Calculated properties

1. RhTi₃ in Immm, No. 71: r2SCAN plasma frequency 3.67 eV, rms Fermi velocity 3.09 ×10⁵ m/s, resistivity times mean free path 12.0 ×10⁻¹⁶ Ω m², lowest plasma frequency 2.65 eV, highest plasma frequency 4.12 eV, resistivity times mean free path along best axis 9.62 ×10⁻¹⁶ Ω m²
2. ScTi2Pd3 in Cmmm: r2SCAN volume 16.5 Å³ per atom
3. GaPtRh₆ in C2/m, No. 12: r2SCAN formation energy -0.18 eV per atom
4. La5NiGa2 in Pbam: r2SCAN quadrupole coupling size (Ga) 7.64 MHz, highest NQR line (Ga) 4.07 MHz
5. Mn2GaO4 in P4122: HSE06 theoretical band gap 2.83 eV
6. Ge₃NiSc₂ in Cm, No. 8: r2SCAN mean interband ε2 from 800 to 2500 nm 44
7. CuNiZn₂ in P4/mmm, No. 123: r2SCAN (remark: metallic, and in good metals electrons carry most of the heat) electronic thermal conductivity by Wiedemann Franz at 300 K 140 W/(m K), bulk over shear modulus 3.33, longitudinal sound speed 4.89 km/s, transverse sound speed 2.26 km/s, mean sound speed 2.55 km/s, Debye temperature 331 K, minimum lattice thermal conductivity 1.0 W/(m K)
8. Ce₃Rh₃Si₂ in Pnma, No. 62: r2SCAN field gradient Vzz (Si) -1.75 ×10²¹ V/m², field gradient's asymmetry (Si) 0.95
9. Ge₂MgSr in Pnma, No. 62: r2SCAN absorption of a small sphere in water (400 to 700 nm) 11 μm²/μm³, absorption of a small sphere in water (700 to 1350 nm) 5.8 μm²/μm³
10. NbPdRhRu in Pmmm, No. 47: r2SCAN resistivity times mean free path along worst axis 11.0 ×10⁻¹⁶ Ω m²
11. Ca4SbTe3 in Pm-3m: r²SCAN+rVV10 states at Fermi level with spin-orbit coupling 0.42 per eV per atom
12. ordered LaCoSn₀.₅Si₀.₅ in P4mm, No. 99: r²SCAN with spin–orbit coupling magnetic anisotropy constant 0.36 MJ/m³, magnetic anisotropy energy 0.15 meV per magnetic atom, magnetic anisotropy field 3.6 T, magnetic hardness parameter 2.68, bound on the energy product 12 kJ/m³, spin magnetisation 0.25 T
13. ordered CdTe₀.₂S₀.₈ in P3m1, No. 156: r²SCAN+rVV10 distance to the next valence band 0.00 eV
14. AsBaS₂ in C2, No. 5: r²SCAN+rVV10 shifted to the HSE06 gap refractive index at long wavelengths 2.50, electronic permittivity 6.25, refractive index at 589 nm 2.74, birefringence at long wavelengths 0.258, birefringence at 589 nm 0.360, onset of direct absorption at 1 per μm 2.60 eV
15. GeO₆Sr₂Zr in Fm3̄m, No. 225: r2SCAN electrons per atom (filled shells, O 2p) 5.1, band centre from the valence band top (filled shells, O 2p) -2.16 eV
16. BiPaS₄ in P2/m, No. 10: r²SCAN with spin–orbit coupling valence spin splitting 0.00 meV, valence spin splitting coefficient α 0.00 eV Å, conduction spin splitting 0.00 meV, conduction spin splitting coefficient α 0.00 eV Å